- initially bare Cu(111), after adsorbing 1.5 O per nm², 0.66 nm² cell: r2SCAN+rVV10 (remark: from a provisional projection) average O-Cu ICOHP for added O at an fcc hollow site bonded to 3 Cu -2.50 eV, average O-Cu bond order (ICOBI) for added O at an fcc hollow site bonded to 3 Cu 0.30